Computed values

crystal & system & method & remark & result \\
\hline
bare Ti(0001) & ordered monolayer of the carboxylic acid C11H5F17O2 (R-COOH → RCOO* + ½ H2, R = 1H,1H,2H,2H-perfluorodecyl), 2.25 molecules per nm², 1 per cell & rev-vdW-DF2 & not checked against measurements; r2SCAN+rVV10's magnetism here may be an artefact; a carboxylate has bent over, and binds through its carbon too; without spin, though the layer may be magnetic & energy of reaction per attached molecule starting from the unfunctionalised substrate and the gas (negative if downhill) -5.63 eV; grafting energy per unit area from the vapour onto the ungrafted surface (negative = favourable) -12.7 eV/nm² \\
uncovered (110) surface of TiO$_{2}$ with the rutile structure & ordered monolayer of the thiol C12H23F3S (R-SH → RS* + H*, R = 12,12,12-trifluorododecyl, H* on a surface anion), coverage 2.61 molecules nm⁻², 1 per surface cell & r2SCAN+rVV10 on rev-vdW-DF2 geometries & not checked against measurements; sensitive to the slab's thickness & energy of reaction per attached molecule starting from the unfunctionalised substrate and the gas (negative if downhill) -2.00 eV \\
unpassivated tetragonal W$_{2}$N(001) slab with the β-Mo$_{2}$N structure & ordered monolayer of the thiol C8H18S (R-SH → RS* + ½ H2, R = octyl), coverage 5.46 molecules nm⁻², 1 per surface cell & optB88-vdW on rev-vdW-DF2 geometries & not checked against measurements; the uncoated surface has a lower, rebuilt form & energy of reaction per attached molecule starting from the unfunctionalised substrate and the gas (negative if downhill) -3.11 eV \\
(111) face of bare palladium & ordered monolayer of the amine C12H27N (R-NH2 → RNH2*, R = dodecyl), coverage 3.81 molecules nm⁻², 1 per surface cell & rev-vdW-DF2 & not checked against measurements; r2SCAN+rVV10's magnetism here may be an artefact & energy of reaction per attached molecule starting from the unfunctionalised substrate and the gas (negative if downhill) -1.94 eV; grafting energy per unit area from the vapour onto the ungrafted surface (negative = favourable) -7.4 eV/nm²; φ (uncoated substrate) 5.59 eV \\
4H-SiC(0001), with one OH on each top Si atom & ordered monolayer of the aminosilane C14H16F17NSi (O-H* + R-SiMe2(NMe2) → O-SiMe2R* + HNMe2, R = 1H,1H,2H,2H-perfluorodecyl), 2.04 molecules per nm², 1 per cell & optB88-vdW on rev-vdW-DF2 geometries & not checked against measurements; on the hexagonally stacked one of this polytype's two terraces; the reference surface relaxed to a lower form & energy of reaction per attached molecule starting from the unfunctionalised substrate and the gas (negative if downhill) -1.48 eV \\
bare (100) surface of ZrN & ordered monolayer of the carboxylic acid C5H10O2 (R-COOH → RCOO* + ½ H2, R = butyl), coverage 3.82 molecules nm⁻², 2 per surface cell & r2SCAN+rVV10 on rev-vdW-DF2 geometries & not checked against measurements & energy of reaction per attached molecule starting from the unfunctionalised substrate and the gas (negative if downhill) -3.44 eV; φ (uncoated substrate) 2.29 eV \\
monoclinic ZrO$_{2}$($\bar{1}$11) hydroxylated to 4.5 bridging OH nm⁻² & ordered monolayer of the aminosilane C16H37NSi (O-H* + R-SiMe2(NMe2) → O-SiMe2R* + HNMe2, R = dodecyl), coverage 2.25 molecules nm⁻², 1 per surface cell & BEEF-vdW on rev-vdW-DF2 geometries & not checked against measurements; includes a rearrangement of the surface & energy of reaction per attached molecule starting from the unfunctionalised substrate and the gas (negative if downhill) -1.65 eV \\
(0001) face of bare cobalt & ordered monolayer of the phosphonic acid C7H9O3P (R-PO(OH)2 → RPO3H* + ½ H2, R = benzyl), coverage 4.76 molecules nm⁻², 2 per surface cell & BEEF-vdW on rev-vdW-DF2 geometries & not checked against measurements & energy of reaction per attached molecule starting from the unfunctionalised substrate and the gas (negative if downhill) -1.43 eV; φ (uncoated substrate) 5.14 eV \\
(110) face of bare tungsten & ordered monolayer of the carboxylic acid C12H25NO2 (R-COOH → RCOO* + ½ H2, R = 11-aminoundecyl), coverage 4.72 molecules nm⁻², 1 per surface cell & rev-vdW-DF2 & not checked against measurements; a carboxylate has bent over, and binds through its carbon too & energy of reaction per attached molecule starting from the unfunctionalised substrate and the gas (negative if downhill) -3.18 eV; grafting energy per unit area from the vapour onto the ungrafted surface (negative = favourable) -15.0 eV/nm² \\
(111) face of bare rhodium & ordered monolayer of the phosphonic acid C6H7O3P (R-PO(OH)2 → RPO3* + H2, R = phenyl), coverage 4.02 molecules nm⁻², 2 per surface cell & rev-vdW-DF2 & not checked against measurements & energy of reaction per attached molecule starting from the unfunctionalised substrate and the gas (negative if downhill) -1.19 eV; grafting energy per unit area from the vapour onto the ungrafted surface (negative = favourable) -4.8 eV/nm²; φ (uncoated substrate) 5.45 eV \\
(111) face of bare iridium & ordered monolayer of the sulfonic acid C4H10O3S (R-SO3H → RSO3* + ½ H2, R = butyl), coverage 4.49 molecules nm⁻², 2 per surface cell & r2SCAN+rVV10 on rev-vdW-DF2 geometries & not checked against measurements; a thicker slab probably binds a little more strongly & energy of reaction per attached molecule starting from the unfunctionalised substrate and the gas (negative if downhill) -1.42 eV \\
bare (100) surface of TiN & ordered monolayer of the alkyne C20H38 (R-C≡CH → RCC* + ½ H2, R = octadecyl), coverage 3.2 molecules nm⁻², 2 per surface cell & rev-vdW-DF2 & not checked against measurements & energy of reaction per attached molecule starting from the unfunctionalised substrate and the gas (negative if downhill) -1.83 eV; grafting energy per unit area from the vapour onto the ungrafted surface (negative = favourable) -5.9 eV/nm²; φ (uncoated substrate) 3.19 eV \\
bare AlN(10-10) & ordered monolayer of the carboxylic acid C12H24O2 (R-COOH → RCOO* + H*, R = undecyl, H* on a surface anion), 2.59 molecules per nm², 2 per cell & r2SCAN+rVV10 on rev-vdW-DF2 geometries & not checked against measurements & energy of reaction per attached molecule starting from the unfunctionalised substrate and the gas (negative if downhill) -5.57 eV \\
uncovered (10$\bar{1}$0) surface of hexagonal wurtzite-type ZnO & ordered monolayer of the alcohol C10H5F17O (R-OH → RO* + H*, R = 1H,1H,2H,2H-perfluorodecyl, H* on a surface anion), coverage 1.99 molecules nm⁻², 1 per surface cell & r2SCAN+rVV10 on rev-vdW-DF2 geometries & not checked against measurements & energy of reaction per attached molecule starting from the unfunctionalised substrate and the gas (negative if downhill) -2.35 eV \\
(111) face of bare nickel & ordered monolayer of the sulfonic acid C12H26O3S (R-SO3H → RSO3* + ½ H2, R = dodecyl), coverage 4.81 molecules nm⁻², 1 per surface cell & r2SCAN+rVV10 on rev-vdW-DF2 geometries & not checked against measurements & energy of reaction per attached molecule starting from the unfunctionalised substrate and the gas (negative if downhill) -2.36 eV; φ (uncoated substrate) 5.02 eV \\
bare Au(111) & ordered monolayer of the amine C8H19N (R-NH2 → RNH2*, R = octyl), 3.92 molecules per nm², 2 per cell & r2SCAN+rVV10 on rev-vdW-DF2 geometries & not checked against measurements; without the herringbone reconstruction; not every molecule is bonded to the surface & energy of reaction per attached molecule starting from the unfunctionalised substrate and the gas (negative if downhill) -1.29 eV \\